Calculations on Mo6 cluster on Ru(0001) (unreacted with the surface) with RPBE (remark: the same calculation in r2SCAN+rVV10 missed its lab check) yield an energy of the heaped or upright form less the flat-lying form of 0.95 eV.

Calculations on W_6 on clean TiC(100) (unreacted with the surface) with r2SCAN+rVV10 (remark: this method missed its lab check) yield an energy of the heaped or upright form less the flat-lying form of 1.20 eV.

Calculations on Au3 cluster on Ta(110) (unreacted with the surface) with RPBE (remark: the same calculation in r2SCAN+rVV10 missed its lab check) yield an energy of the heaped or upright form less the flat-lying form of 1.49 eV.

With RPBE, we obtain for Au6 cluster on Ir(111) (unreacted with the surface) (remark: the same calculation in r2SCAN+rVV10 missed its lab check; a larger cell may hold a lower, longer shape) an energy of the heaped or upright form less the flat-lying form of 0.15 eV.

Calculations on an adsorbed rhenium cluster of 6 atoms on single-layer WSe<sub>2</sub> (unreacted with the surface) with DFT-PBEsol (remark: the same calculation in r2SCAN+rVV10 missed its lab check) yield an energy of the heaped or upright form less the flat-lying form of -3.41 eV.

Calculations on the clean m-HfO<sub>2</sub>(-111) surface with an adsorbed W_4 cluster (unreacted with the surface) with r2SCAN+rVV10 (remark: this method missed its lab check) yield an energy of the heaped or upright form less the flat-lying form of 0.57 eV.

With DFT-PBEsol, we obtain for a 3-atom Ru cluster on graphene (unreacted with the surface) (remark: the same calculation in r2SCAN+rVV10 missed its lab check; the flat form isn't level) an energy of the heaped or upright form less the flat-lying form of -0.29 eV.

With rev-vdW-DF2, we obtain for a supported Sn_4 cluster on hydroxylated α-Al<sub>2</sub>O<sub>3</sub>(0001) at a bridging-OH density of 15.3 nm⁻² (unreacted with the surface) (remark: the same calculation in r2SCAN+rVV10 missed its lab check; may include a change of the surface itself; the flat form isn't level) an energy of the heaped or upright form less the flat-lying form of -0.08 eV.

Calculations on supported Ni_4 cluster on bare β-phase Mo<sub>2</sub>N(001) (unreacted with the surface) with RPBE (remark: the same calculation in r2SCAN+rVV10 missed its lab check) yield an energy of the heaped or upright form less the flat-lying form of 1.15 eV.

With DFT-PBEsol, we obtain for the Cu_3 cluster on OH/H-terminated Si(100)-(2×1) (one OH and one H per dimer, all OH on the same side of the dimer row) (unreacted with the surface) (remark: the same calculation in r2SCAN+rVV10 missed its lab check; an atom lies within the surface; rests on an intact structure that is metastable against reacting with the surface; the flat form isn't level) an energy of the heaped or upright form less the flat-lying form of 0.25 eV.

Calculations on Mo_3 on TiN(111) whose next N layer is fully replaced by O (unreacted with the surface) with RPBE (remark: the same calculation in r2SCAN+rVV10 missed its lab check; an idealized termination) yield an energy of the heaped or upright form less the flat-lying form of 0.07 eV.

Calculations on an adsorbed indium cluster of 3 atoms on single-layer MoS<sub>2</sub> (unreacted with the surface) with rev-vdW-DF2 (remark: the same calculation in r2SCAN+rVV10 missed its lab check; the heaped form may be barely stable, or a saddle) yield an energy of the heaped or upright form less the flat-lying form of 0.53 eV.